compound & system & method & remark & electric quadrupole coupling constant C_Q of the O-17 nucleus [MHz] \\
\hline
amorphous form of InGaZnO$_4$ & O atom (bonded to 1 In, 1 Ga and 2 Zn; 2.64 Å from the defect) at interstitial H (charge -1; as a hydroxyl; nearest metals Ga at 2.3 Å, Ga at 2.4 Å, Zn at 2.4 Å, In at 2.6 Å and Zn at 2.7 Å) & LAK on r2SCAN geometries & such values missed their lab check; a learned potential made the glass; it may ionize in a larger cell; metals trap two of the electrons, and in HSE06 such forms are almost never as stable as charge +1; includes a lasting rearrangement of the glass & 2.99 \\
amorphous 3:1:2 indium-gallium-zinc oxide & O atom (bonded to 4 In; 3.11 Å from the defect) at an O vacancy holding one H (charge +1; as H on metal; the missing O was bonded to 3 In and 1 Zn; nearest metals Zn at 2.0 Å, In at 2.2 Å, In at 2.5 Å, In at 2.5 Å and In at 3.6 Å) & HSE06 on r2SCAN geometries & such values missed their lab check; a learned potential made the glass & 2.35 \\